First-principles data

r2SCAN meta-GGA gives C on Al's site next to C on O's site in α-Al2O3 (space group R-3c) (charge 0, C1 symmetry, local vibrational mode: the 3rd highest of 3) a share of the mode's kinetic energy (on one of the defect's two C) of 0.30, a share of the mode's kinetic energy (on an O 1.38 Å from the defect's C) of 0.29, a share of the mode's kinetic energy (on an O 1.37 Å from the defect's C) of 0.24, a share of the mode's kinetic energy (on the other of the defect's two C) of 0.11 and an angle of the motion from the c axis (for one of the defect's two C) of 86 degrees.

r2SCAN meta-GGA gives P_Te–H_i in cubic ZnTe (charge 0, C3v symmetry, local vibrational mode: the 4th highest of 7 found about its light atoms) (remark: the defect has a further local mode, which wasn't calculated) a share of the mode's kinetic energy (on the defect's P) of 0.62, a share of the mode's kinetic energy (on a Zn 2.35 Å from the defect's P, the highest in share of 3 such) of 0.11, a share of the mode's kinetic energy (on a Zn 2.35 Å from the defect's P, the 2nd highest in share of 3 such) of 0.11, a share of the mode's kinetic energy (on a Zn 2.35 Å from the defect's P, the 3rd highest in share of 3 such) of 0.11 and an angle of the motion from a ⟨111⟩ direction (for the defect's P) of 0 degrees.

r2SCAN meta-GGA gives Mg_Si–Ti_Si in 4H-SiC (space group #186) (4H polytype, charge -1, C1 symmetry, local vibrational mode: the 4th highest of 4, mostly of atoms other than the defect's Mg, in a phonon gap) a share of the mode's kinetic energy (on a C 2.15 Å from the defect's Mg) of 0.54, a share of the mode's kinetic energy (on a nearby Si, the highest in share of 3 such) of 0.07, a share of the mode's kinetic energy (on a nearby Si, the 2nd highest in share of 3 such) of 0.07, a share of the mode's kinetic energy (on a nearby Si, the 3rd highest in share of 3 such) of 0.07 and a share of the mode's kinetic energy (on the defect's Mg) of 0.03.

r2SCAN meta-GGA gives Al_Si–V_O in sinoite (Si2N2O) (charge -1, C1 symmetry, local vibrational mode: the highest of 2, mostly of atoms other than the defect's Al, in a phonon gap) a share of the mode's kinetic energy (on an N 1.87 Å from the defect's Al) of 0.23, a share of the mode's kinetic energy (on an N 1.86 Å from the defect's Al) of 0.20, a share of the mode's kinetic energy (on an N 1.85 Å from the defect's Al) of 0.16, a share of the mode's kinetic energy (on the defect's Al) of 0.03, a share of the mode's kinetic energy (on a nearby Si, the higher in share of 2 such) of 0.03 and a share of the mode's kinetic energy (on a nearby Si, the lower in share of 2 such) of 0.02.

r2SCAN meta-GGA gives Ag_Zn–Li_i in zincite (ZnO) (charge 0, Cs symmetry, local vibrational mode: the 5th highest of 6, mostly of atoms other than the defect's Li, in a phonon gap) a share of the mode's kinetic energy (on a Zn 2.49 Å from the defect's Li, the lower in share of 2 such) of 0.02.

r2SCAN meta-GGA predicts that C_O–Ca_Zr in monoclinic ZrO2 (space group #14) (charge +4, at a 3-fold site of O, C1 symmetry, local vibrational mode: the 3rd highest of 4, mostly of atoms other than the defect's C) has a share of the mode's kinetic energy (on an O 1.29 Å from the defect's C, the higher in share of 2 such) of 0.35, a share of the mode's kinetic energy (on an O 1.29 Å from the defect's C, the lower in share of 2 such) of 0.34 and a share of the mode's kinetic energy (on an O 1.27 Å from the defect's C) of 0.31.

r2SCAN meta-GGA predicts that N_O–P_Ge in α-quartz GeO2 (charge 0, C1 symmetry, local vibrational mode: the 7th highest of 7, in a phonon gap) has a share of the mode's kinetic energy (on a Ge 1.75 Å from the defect's N) of 0.02.

r2SCAN meta-GGA gives Al_Ga–Be_Ga in wurtzite GaN (charge 0, Cs symmetry, local vibrational mode: the 6th highest of 8, in a phonon gap) a share of the mode's kinetic energy (on the defect's Al) of 0.48, a share of the mode's kinetic energy (on a nearby Ga, the higher in share of 2 such) of 0.08, a share of the mode's kinetic energy (on an N 1.88 Å from the defect's Al, the higher in share of 2 such) of 0.07, a share of the mode's kinetic energy (on an N 1.88 Å from the defect's Al, the lower in share of 2 such) of 0.07, a share of the mode's kinetic energy (on a nearby Ga, the lower in share of 2 such) of 0.07 and an angle of the motion from the c axis (for the defect's Al) of 89 degrees.